Simulation summary

- amorphous indium gallium zinc oxide with an atomic ratio of In:Ga:Zn = 5:1:6, O atom (neighbours Zn at 1.97 Å (which has 5 O), In at 2.04 Å (6 O), In at 2.15 Å (5 O), Zn at 2.41 Å (5 O)), defect-free, quenched sample 4: r2SCAN (remark: not checked against measurements; a learned potential made the glass) initial-state O 1s core-level binding energy shift relative to the O average in the defect-free film 0.03 eV
- reaction Ta(GeH3)Cl4(g) → Ta(GeH3)Cl3(g) + Cl(g): PBE0-D3(BJ)//ωB97X-D3(BJ) (remark: not checked against measurements) BDE at 0 K 3.87 eV
- Si(100) (2×1) reconstructed surface with every dimer atom capped by one H, reaction Si-H* + SiHCl3 → Si-SiHCl2* + HCl, 1.18 nm² cell: ωB97M-V//r2SCAN+rVV10 (remark: r2SCAN+rVV10 missed its lab check on barriers) energy barrier with respect to the adsorbed state 2.12 eV, E_TS relative to the separated reactants 1.73 eV
- amorphous indium gallium zinc oxide with an atomic ratio of In:Ga:Zn = 5:1:3, Zn atom (bonded to 4 O; to 5 O without the defect; 2.29 Å from the defect) at an O vacancy (charge +2; the missing O was bonded to 1 In, 1 Ga and 2 Zn; nearest metals Zn at 2.0 Å, Zn at 2.3 Å, In at 2.6 Å, Ga at 2.9 Å and Ga at 3.2 Å): r2SCAN (remark: such values missed their lab check; a learned potential made the glass; includes a lasting rearrangement of the glass) ⁶⁷Zn NQCC (C_Q) 24.8 MHz, EFG tensor asymmetry 0.55
- gaseous benzotriazole, C atom (bonded to N and 2 C; C-N 1.38 Å, C-C 1.40 to 1.41 Å), isolated molecule: RPBE ΔSCF on r2SCAN+rVV10 geometries E_B(C 1s) (E_vac = 0, calibrated to one experimental line) 291.04 eV, XPS chemical shift of C 1s vs. C bonded to 4 H in CH4(g) 0.20 eV
- single gold adatom on suspended monolayer HfSe2 (1T polytype) without defects: rev-vdW-DF2 on r2SCAN+rVV10 geometries (remark: not checked against measurements) penetration barrier through the sheet from the landing site 1.53 eV, penetration barrier through the sheet from the most stable site 1.53 eV
- reaction [Zn(H2O)6]²⁺(aq) + I⁻(aq) ⇌ [ZnI(H2O)5]⁺(aq) + H2O: PBE0-D3(BJ)/SMD//B3LYP-D4 with 12 explicit outer waters (remark: the same calculation in ωB97M-V/SMD missed its lab check; the method's mean absolute error on like measurements is 2.2 log units) lg K for complex formation at 25 °C 0.2
- elementary step CH3CCH* → CH3CC* + H* on β-Mo2N(001) (Mo/N termination): harmonic transition-state theory on RPBE//rev-vdW-DF2 log10(k_1/s⁻¹), forward step, T = 200 °C 11.4, log10(k_1/s⁻¹), forward step, T = 300 °C 11.9, log10(k_1/s⁻¹), forward step, T = 400 °C 12.2, log10 k_b (s⁻¹ per site, unit coverages) at 300 °C 8.3, log10 of the reaction probability per gas-surface collision at 300 °C 0.0